Simulation summary

When an additional Y atom in phosphosilicate glass (PSG) containing one P atom for every eight Si atoms (charge state +1, averaged over the lowest-energy site in each cell) is calculated with r²SCAN (remark: this method missed its lab check; the glass is a bond-switching model), the minimum interatomic distance to Y is 2.05 angstrom.